r²SCAN shifted to the HSE06 gap run on SrCu2S2 (space group Pnma) finished: refractive index n (λ → ∞) = 2.65, ε_inf = 7.04, RI at 589 nm = 2.95, birefringence Δn at long wavelengths = 0.132, birefringence (λ = 589 nm) = 0.167, direct optical absorption onset E_onset at 1 μm⁻¹ = 2.08 eV
r²SCAN+U shifted to the HSE06 gap run on Fe2V3Sb(PO4)6 (space group P1) finished: refractive index n (λ → ∞) = 1.72, ε_inf = 2.95, RI at 589 nm = 1.74, birefringence Δn at long wavelengths = 0.053, birefringence (λ = 589 nm) = 0.058, reciprocal dispersive power = 37
r²SCAN+rVV10 shifted to the HSE06 gap run on monoclinic RbTaOBr₄ (space group C2) finished: refractive index n (λ → ∞) = 2.05, ε_inf = 4.21, RI at 589 nm = 2.16, birefringence Δn at long wavelengths = 0.151, birefringence (λ = 589 nm) = 0.207, reciprocal dispersive power = 12
r²SCAN shifted to the HSE06 gap run on Fe2ZrSi (space group Fm-3m) finished: refractive index n (λ → ∞) = 4.26, ε_inf = 18.2, RI at 589 nm = 5.43, direct optical absorption onset E_onset at 1 μm⁻¹ = 2.14 eV, calculated absorption onset energy minus bandgap = 0.03 eV, direct optical absorption onset E_onset at 10 μm⁻¹ = 2.21 eV
r²SCAN shifted to the HSE06 gap run on monoclinic SrPuGeO₅ (space group C2/c) finished: refractive index n (λ → ∞) = 1.86, ε_inf = 3.47, RI at 589 nm = 1.91, birefringence Δn at long wavelengths = 0.206, birefringence (λ = 589 nm) = 0.261, reciprocal dispersive power = 23
r²SCAN shifted to the HSE06 gap run on trigonal TlAgBaF₆ (space group P312) finished: refractive index n (λ → ∞) = 1.53, ε_inf = 2.35, RI at 589 nm = 1.55, birefringence Δn at long wavelengths = 0.020, birefringence (λ = 589 nm) = 0.023, reciprocal dispersive power = 42
r²SCAN shifted to the HSE06 gap run on monoclinic NaYbAs₂O₇ (space group C2) finished: refractive index n (λ → ∞) = 1.61, ε_inf = 2.58, RI at 589 nm = 1.62, birefringence Δn at long wavelengths = 0.022, birefringence (λ = 589 nm) = 0.022, reciprocal dispersive power = 81
r²SCAN+rVV10 shifted to the HSE06 gap run on Tl2IrI2Br4 (space group C2/m) finished: refractive index n (λ → ∞) = 2.95, ε_inf = 8.68, RI at 589 nm = 2.45, birefringence Δn at long wavelengths = 0.887, birefringence (λ = 589 nm) = 0.366, direct optical absorption onset E_onset at 1 μm⁻¹ = 0.90 eV
r²SCAN+rVV10 shifted to the HSE06 gap run on triclinic Cs₂PbO₂ (space group P1̄) finished: refractive index n (λ → ∞) = 1.98, ε_inf = 3.93, RI at 589 nm = 2.08, birefringence Δn at long wavelengths = 0.060, birefringence (λ = 589 nm) = 0.073, direct optical absorption onset E_onset at 1 μm⁻¹ = 3.18 eV
r²SCAN+rVV10 shifted to the HSE06 gap run on rhombohedral Tl₃La₃HfS₈ (space group R3̄m) finished: refractive index n (λ → ∞) = 2.51, ε_inf = 6.30, RI at 589 nm = 2.72, birefringence Δn at long wavelengths = 0.014, birefringence (λ = 589 nm) = 0.036, direct optical absorption onset E_onset at 1 μm⁻¹ = 2.82 eV
r²SCAN shifted to the HSE06 gap + spin-orbit coupling run on monoclinic CaHI₂ (space group C2/m) finished: refractive index n (λ → ∞) = 1.86, ε_inf = 3.46, RI at 589 nm = 1.91, birefringence Δn at long wavelengths = 0.044, birefringence (λ = 589 nm) = 0.049, reciprocal dispersive power = 25
r²SCAN+rVV10 shifted to the HSE06 gap run on NaAgSnCl4 (space group Imma) finished: refractive index n (λ → ∞) = 1.94, ε_inf = 3.75, RI at 589 nm = 2.01, birefringence Δn at long wavelengths = 0.032, birefringence (λ = 589 nm) = 0.030, reciprocal dispersive power = 18